We ran PBEsol on the (0 1 0) facet of AlCo₆Ga₅ in No. 65 (12.0 Å thick) and found that its density of states within about 0.2 eV of the Fermi level is 0.547 states/eV per atom.
When the (1 1 0) facet of MoRh in No. 123 (11.5 Å thick) is calculated with MS0, the density of states within about 0.2 eV of the Fermi level is 0.788 states/eV per atom.
We ran BLYP on the (0001) facet of In in No. 176 (9.8 Å thick) and found that its density of states within about 0.2 eV of the Fermi level is 0.592 states/eV per atom.
When the (1 0 0) facet of CCaPRu₂ in No. 63 (5.7 Å thick) is calculated with PBEsol, the density of states within about 0.2 eV of the Fermi level is 0.705 states/eV per atom.
When a (11-20)-oriented film of AlGaZn₂Zr₂ (around 8 angstroms thick, outermost aluminum swapped out for magnesium) is calculated with r2SCAN, the density of states within about 0.2 eV of the Fermi level is 0.590 states/eV per atom.
We ran PBEsol on Ba₂LaO₆Rh in No. 225 and found that its density of states within about 0.2 eV of the Fermi level is 0.385 states/eV per atom, its spin polarisation near the Fermi level is -84.93 %, its shear modulus (Hill average) is 45.01 GPa, its Young's modulus (Hill average) is 121.6 GPa, its elastic constant C11 is 273.2 GPa and its elastic constant C12 is 66.75 GPa.
When the (10-10) facet of Ag₂Al₂Ga₄Mg₃ in No. 164 (7.6 Å thick) is calculated with LDA, the density of states within about 0.2 eV of the Fermi level is 0.389 states/eV per atom.
We ran v2-sregTM on Se₂SnTa in No. 194 (remark: doubtful) and found that its density of states within about 0.2 eV of the Fermi level is 0.403 states/eV per atom.
When the (1 0 0) facet of Au₂CaGaGe in No. 129 (6.4 Å thick) is calculated with HSE06, the density of states within about 0.2 eV of the Fermi level is 0.493 states/eV per atom.
We ran HSE06 on the (11-20) facet of CoNi₂Zn in No. 166 (5.0 Å thick) (remark: doubtful: the run may have ended in a false, metastable or unconverged electronic or spin state) and found that its density of states within about 0.2 eV of the Fermi level is 0.221 states/eV per atom, its spin polarisation near the Fermi level is -10.43 % and its largest spin moment on one atom is 2.328 μB.
We ran r²SCAN+rVV10 on the (0 0 1) facet of MoNi₂ in No. 139 (16.1 Å thick) and found that its density of states within about 0.2 eV of the Fermi level is 1.002 states/eV per atom.
We ran r²SCAN+SOC on the (0 1 0) facet of GeMo₃Si₅ in No. 44 (9.6 Å thick) and found that its density of states within about 0.2 eV of the Fermi level is 0.491 states/eV per atom.
We ran r²SCAN+SOC on the (10-10) facet of Ag₃Pt₂Sc₃ in No. 189 (18.8 Å thick) and found that its density of states within about 0.2 eV of the Fermi level is 0.635 states/eV per atom.
When a (110)-oriented film of PdSc (around 9 angstroms thick, outermost scandium swapped out for hafnium) is calculated with LDA, the density of states within about 0.2 eV of the Fermi level is 0.851 states/eV per atom.
When Ru2Ni2Cu in I4/mmm is calculated with r2SCAN, the density of states within about 0.2 eV of the Fermi level is 0.866 states/eV per atom.
We ran SOGGA on the (10-10) facet of Ga₃PdSc₂ in No. 194 (4.6 Å thick) and found that its density of states within about 0.2 eV of the Fermi level is 1.016 states/eV per atom.